Computed values

compound & system & functional & remark & energy of the hydroxyl pair with respect to the undissociated molecule [eV] \\
\hline
one H₂O added to a-Ga-Zn-O (Ga:Zn = 1:1), either as a molecule or as 2 OH & at a site beside a void where it rests at charge 0 as two hydroxyls, with O bonded to Ga at 1.92 Å, Zn at 2.12 Å, and O bonded to Zn at 2.07 Å, Zn at 2.13 Å, Zn at 2.20 Å & DD-PBE0 & a learned potential made the glass; not checked against measurements, and a related check on crystals missed; one site in one model; includes a lasting rearrangement of the glass & -0.81 \\